First-principles data

* Pb₂SnS₂Te(112̄0) surface in #156, 6.5 Å thick layer: DFT-PBEsol E_vac − E_CBM 3.81 eV
* TiPt₃ in #65, ε_biaxial = -0.5%, strain plane (110): DFT (LDA) density of states within about 0.4 eV of the Fermi energy 0.553 states/eV per atom
* B33 ZrNi in Cmcm, (001) surface, 10.0 Å film: DFT-r2SCAN density of states within about 0.2 eV of the Fermi energy 0.770 states/eV per atom
* LiNa2AgO2 in C2/c: PBEsol+D3 hole conductivity effective mass (directional harmonic mean) 2.011 m_e, Hill shear modulus 15.34 GPa, Young's modulus E in the Hill approximation 42.01 GPa, highest Gamma-point phonon wavenumber of the calculated cell 548.3 cm-1, Poisson's ratio (Voigt–Reuss–Hill average) 0.369, polycrystalline longitudinal sound velocity 4.430 km s⁻¹
* InAlAsSb(112̄0) surface in #160, 7.8 Å thick layer: r2SCAN+D4 density of states within about 0.2 eV of the Fermi energy 0.246 states/eV per atom
* CaAl₂Si₂ in #164: DFT-PBEsol density of states within about 0.4 eV of the Fermi energy 0.150 states/eV per atom
* TiMoN₂(101̄0) surface in #164, 5.0 Å thick layer: DFT-PBE mean nearest-neighbour distance 2.047 Å, film thickness t from the outermost nuclear positions 3.688 Å, min. internuclear distance 1.962 Å
* HfTiMoN₃ in #6: MACE-MPA-0 (machine-learned potential) heat of formation -1.28 eV atom⁻¹
* Ga2AlSb3 in Imm2, (100) surface, 6.6 Å film: DFT-PBE ionization potential 4.69 eV
* Hf₄Ti₃IrSi₈ in #6: DFT-r2SCAN lattice parameter a 6.561 Å, cell parameter along the b axis 3.757 Å, length of lattice vector c 10.17 Å, density ρ 8.445 g/cm^3, mean nearest-neighbour distance 2.519 Å, angle β between the conventional lattice vectors a and c 91.02 degrees
* Ga₄Te₃S in #156: PBE+D3(BJ) heat of formation -0.37 eV atom⁻¹
* rock-salt HfN in #225, neutral nitrogen self-interstitial (Nᵢ), simulation box of 32 atoms: DFT-PBEsol density of states within about 0.4 eV of the Fermi energy 0.280 states/eV per atom